crystal	space group	case	functional	surface energy [J/m2]
La3Sb	Pm-3m	(111) surface	r²SCAN	0.76
Pd2ScSi2 (112) surface	I4/mmm, No. 139	-	r²SCAN	1.41
YTa4C5	I4/m	(310) surface	r²SCAN	1.39
CrB-type strontium monosilicide (010) surface	-	-	PBE	0.40
α-PtZr (110) surface	-	-	r²SCAN	1.92
zinc-blende mercury(II) selenide (100) surface	-	another termination	PBE	0.89
C15 TaV2	Fd-3m	(110) surface	r²SCAN	2.90
alpha-quartz-type beryllium difluoride (20-21) surface	-	-	r²SCAN	0.82
AlMgLa (101) surface	Pnma, No. 62	-	r²SCAN	0.84
CdCu2Zr (111) surface	Fm-3m, No. 225	-	r²SCAN	1.73
RuB	P63/mmc	(10-10) surface	r²SCAN	2.21
CsCl-type AlPd (221) surface	-	-	r²SCAN	1.58
CsCl-type LaZn	Pm-3m	(210) surface	r²SCAN	1.01
Nb2Si (101) surface	I4/mcm, No. 140	-	r²SCAN	2.50
Ir2CeB2C (112) surface	I4/mmm, No. 139	-	r²SCAN	1.80
LuNbOs2	P4/mmm	(110) surface	r²SCAN	2.38